compound  space group  functional  remark  result
Ba₂MgO₃  No. 71  r²SCAN+D4  doubtful  hole mass (harmonic mean over directions) 1.607 m_e
AlInGa₄PAs₅  No. 25  r2SCAN  -  hole mass (harmonic mean over directions) 0.156 m_e; highest zone-centre vibration of the computed cell 361.8 cm⁻¹; energy of mixing from In2Ga4PAs5 and Al2Ga4PAs5 in the Pmm2 structure 5.789 meV/atom
MgAgAlTe₃  No. 8  SCAN  -  hole mass (harmonic mean over directions) 0.647 m_e
KRbLaBiSe4  P2/m  WC  doubtful  hole mass (harmonic mean over directions) 0.701 m_e
BeSiSb₂  No. 122  r2SCAN  -  hole mass (harmonic mean over directions) 0.171 m_e
Al7PSb6  I-4m2  PBEsol  -  hole mass (harmonic mean over directions) 0.193 m_e; shear modulus (Hill average) 30.41 GPa; Young's modulus (Hill average) 77.51 GPa; elastic constant C11 104.1 GPa; elastic constant C12 25.54 GPa
Ga2BiSbO8  Immm  r2SCAN  -  hole mass (harmonic mean over directions) 1.367 m_e
CaHfSi₂O₇  No. 5  PBEsol  doubtful  hole mass (harmonic mean over directions) 2.461 m_e
CSbO₃  No. 166  r²SCAN+D3(BJ)-ATM  doubtful  hole mass (harmonic mean over directions) 1.009 m_e
Sr₂Ca₂Mg₂Sb₃As  No. 8  r²SCAN+D3(BJ)  -  hole mass (harmonic mean over directions) 0.362 m_e
Na₂LiOCl  No. 123  r2SCAN  doubtful  hole mass (harmonic mean over directions) 3.002 m_e
Cu2TeI5Br  P1  r²SCAN+rVV10  doubtful  hole mass (harmonic mean over directions) 0.648 m_e
NaPbIrH₆  No. 156  r2SCAN  -  hole mass (harmonic mean over directions) 1.382 m_e
GaAl₅P₅As  No. 8  WC  -  hole mass (harmonic mean over directions) 0.329 m_e
Ba3CaSbTe2Cl  Immm  mBEEF  -  hole mass (harmonic mean over directions) 0.470 m_e
Ba2Ca2Zn2BiAs3  Cm  r2SCAN  -  hole mass (harmonic mean over directions) 0.260 m_e; highest zone-centre vibration of the computed cell 228.5 cm⁻¹; energy of mixing from BaCaZnBi2 and BaCaZnAs2 in the Cmc21 structure 27.67 meV/atom
CaPbCdO₂I₂  No. 8  HSE06  doubtful  hole mass (harmonic mean over directions) 1.454 m_e
Cu₂Al₂SSe₃  No. 5  PBEsol  -  hole mass (harmonic mean over directions) 0.388 m_e; shear modulus (Hill average) 30.76 GPa; Young's modulus (Hill average) 81.48 GPa; Poisson's ratio (Hill average) 0.324; longitudinal speed of sound in a polycrystal 5.091 km/s
K₅H₄F  No. 71  PBEsol  -  hole mass (harmonic mean over directions) 1.556 m_e; shear modulus (Hill average) 12.33 GPa; Young's modulus (Hill average) 29.89 GPa; Poisson's ratio (Hill average) 0.212; longitudinal speed of sound in a polycrystal 4.432 km/s
TiAuIn  No. 216  WC  -  hole mass (harmonic mean over directions) 0.978 m_e; shear modulus (Hill average) 45.65 GPa; Young's modulus (Hill average) 121.6 GPa; elastic constant C11 164.9 GPa; elastic constant C12 98.00 GPa
K5RbTe2F2  I4/mmm  r2SCAN  -  hole mass (harmonic mean over directions) 0.737 m_e; highest zone-centre vibration of the computed cell 235.8 cm⁻¹; energy of mixing from Rb3TeF and K3TeF in the Pm-3m structure 4.744 meV/atom
RbMgP  No. 129  r2SCAN  -  hole mass (harmonic mean over directions) 0.766 m_e
Cd₂Mg₃ZnTe₆  No. 1  TASK  -  hole mass (harmonic mean over directions) 0.400 m_e
ScGaO3  R32  LDA (VWN)  doubtful  hole mass (harmonic mean over directions) 1.391 m_e